Sc5Co4Fe (P4/mmm) by r2SCAN+rVV10 → magnetic moment 0.30 μB/atom